Simulation summary

(-111)-oriented monoclinic ZrO₂ after surface hydroxylation (4.5 × 10¹⁴ OH/cm² in bridging sites), surface Zr atom (bonded to 6 O, and to O of the adsorbate; 1.6 Å below the adsorbate-free surface's top heavy atom) beside reacted tBuCOOH (split into C5H9O2 (on Zr) and H (on O)), adsorbate coverage of 0.75 per nm² / r2SCAN+rVV10 (remark: other products may be lower) / minimum bond distance r_min(Zr–O): 2.02 angstrom / longest Zr–O bond length: 2.32 angstrom / r(Zr_surf–O_ads): 2.32 angstrom